First-principles data

- Hf2V3Fe (space group R-3m): PBEsol+DMFT largest screened d-shell local moment in the paramagnetic phase 0.212 μB, max. instantaneous d moment 1.910 μB, m*/m_band 1.225
- alpha-TiAu: PBEsol+DMFT largest screened d-shell local moment in the paramagnetic phase 0.087 μB, max. instantaneous d moment 1.658 μB, m*/m_band 1.153
- NiVO4 (space group Imma), -2.4% equibiaxial strain in (001): PBEsol+DMFT largest screened d-shell local moment in the paramagnetic phase 0.915 μB, max. instantaneous d moment 1.435 μB
- CrV2S6 (space group C2/m): PBEsol+DMFT largest screened d-shell local moment in the paramagnetic phase 1.196 μB, max. instantaneous d moment 2.222 μB, m*/m_band 1.645
- WRuCu (space group I4mm), -2% equibiaxial strain in (110): PBEsol+DMFT largest screened d-shell local moment in the paramagnetic phase 0.226 μB, max. instantaneous d moment 1.508 μB, m*/m_band 1.183
- rhombohedral LaNiO3, +3% equibiaxial strain in (0001): PBEsol+DMFT largest screened d-shell local moment in the paramagnetic phase 0.598 μB, max. instantaneous d moment 1.370 μB, m*/m_band 2.794
- MgFe2Pd9 (space group I4/mmm): PBEsol+DMFT largest screened d-shell local moment in the paramagnetic phase 2.971 μB, max. instantaneous d moment 3.080 μB
- CrCu5P (space group P4/mmm): PBEsol+DMFT (remark: not the ground state) largest screened d-shell local moment in the paramagnetic phase 4.277 μB, max. instantaneous d moment 4.363 μB
- La2Co3Ga (space group R-3m): PBEsol+DMFT largest screened d-shell local moment in the paramagnetic phase 0.211 μB, max. instantaneous d moment 1.449 μB, m*/m_band 1.442
- Co4Ni4N (space group I4/mmm): PBEsol+DMFT largest screened d-shell local moment in the paramagnetic phase 0.761 μB, max. instantaneous d moment 1.596 μB, m*/m_band 2.420
- Ti3Sn (space group Pm-3m): PBEsol+DMFT largest screened d-shell local moment in the paramagnetic phase 0.374 μB, max. instantaneous d moment 1.699 μB, m*/m_band 1.350
- WNb2Co (space group R-3m): PBEsol+DMFT largest screened d-shell local moment in the paramagnetic phase 0.513 μB, max. instantaneous d moment 1.735 μB, m*/m_band 1.424
- Cu3SF8 (space group C222): PBEsol+DMFT largest screened d-shell local moment in the paramagnetic phase 0.000 μB, max. instantaneous d moment 0.106 μB, m*/m_band 1.000
- CrGeAl2 (space group I4/mmm), at 5 GPa: PBEsol+DMFT largest screened d-shell local moment in the paramagnetic phase 1.607 μB, max. instantaneous d moment 2.419 μB
- TaVAu4Ni2 (space group C222): PBEsol+DMFT largest screened d-shell local moment in the paramagnetic phase 2.548 μB, max. instantaneous d moment 2.954 μB
- CoPt7 (space group Fm-3m), -2% equibiaxial strain in (001): PBEsol+DMFT largest screened d-shell local moment in the paramagnetic phase 1.859 μB, max. instantaneous d moment 1.994 μB
- VNbWRu3 (space group P4mm): PBEsol+DMFT largest screened d-shell local moment in the paramagnetic phase 0.169 μB, max. instantaneous d moment 1.790 μB, m*/m_band 1.139
- FeIr3Ga2 (space group P4/mmm), +1% equibiaxial strain in (110): PBEsol+DMFT largest screened d-shell local moment in the paramagnetic phase 2.872 μB, max. instantaneous d moment 3.022 μB
- NiO2 (space group I4_1/amd): PBEsol+DMFT largest screened d-shell local moment in the paramagnetic phase 0.074 μB, max. instantaneous d moment 1.261 μB, m*/m_band 1.199
- Ta2WVTe8 (space group P3m1): PBEsol+DMFT largest screened d-shell local moment in the paramagnetic phase 0.849 μB, max. instantaneous d moment 2.043 μB, m*/m_band 1.348
- TiTe (space group I4_1md), keeping the HfTe lattice: PBEsol+DMFT largest screened d-shell local moment in the paramagnetic phase 0.248 μB, max. instantaneous d moment 1.745 μB, m*/m_band 1.333
- VS (space group P6_3mc): PBEsol+DMFT largest screened d-shell local moment in the paramagnetic phase 2.628 μB, max. instantaneous d moment 2.916 μB
- YNiCu (space group Pmma), -1% equibiaxial strain in (100): PBEsol+DMFT largest screened d-shell local moment in the paramagnetic phase 0.063 μB, max. instantaneous d moment 0.986 μB, m*/m_band 1.137
- Sr2RhH5 (space group I4mm): PBEsol+DMFT largest screened d-shell local moment in the paramagnetic phase 0.042 μB, max. instantaneous d moment 1.015 μB